At the HSE06 level, an In dopant on a Tl site (In_Tl) in TlAgCs2F6 (Fm-3m, no. 225) (1 in every 4 substituted) (remark: doubtful) shows a computed widest gap near the Fermi level of 2.411 eV.